Calculated properties

first transition structure for H3O⁺-assisted scission of the Ga-O bond of Ga(OH)2(H2O)-OGa(OH)2(H2O), a molecular model of Ga2O3, by HF in water, 3 further explicit waters, etchant at 1 mol/L, its parts already together, a path on which the metal first binds the new group; at this point: Ga-F forms by ωB97M-V/SMD//B3LYP-D4 → Wiberg index of the developing Ga···F bond 0.15